Computed values

At the DFT (PBEsol) level, titanium vanadium silicide (TiVSi<sub>4</sub>) (Amm2, orthorhombic) (remark: doubtful: it includes the strain energy of another functional's geometry) shows an E<sub>f</sub> of -0.52 eV per atom.
At the DFT (PBE) level, intermetallic NiIn<sub>4</sub> (Ccce, orthorhombic) shows an E<sub>f</sub> of -0.04 eV per atom.
According to DFT (PBEsol), Sn2Ta2O7 (Fd-3m) has an E<sub>f</sub> of -2.30 eV per atom.
At the DFT (PBE) level, Si2GeC (Pm) shows an E<sub>f</sub> of 0.28 eV per atom.
According to DFT (PBEsol), Rb<sub>12</sub>IClBr<sub>10</sub> (C2/m, monoclinic) has an E<sub>f</sub> of -1.82 eV per atom.
At the BLYP level, LiBC<sub>5</sub> (Amm2, orthorhombic) (remark: doubtful: it includes the strain energy of another functional's geometry) shows an E<sub>f</sub> of -0.41 eV per atom.
According to DFT (PBE), intermetallic Fe<sub>4</sub>Co<sub>3</sub>Ni (P4/mmm, tetragonal) has an E<sub>f</sub> of -0.03 eV per atom.
At the DFT (PBEsol) level, platinum nickel germanide (PtNiGe<sub>2</sub>) (Pmc2<sub>1</sub>, orthorhombic) shows an E<sub>f</sub> of -0.44 eV per atom.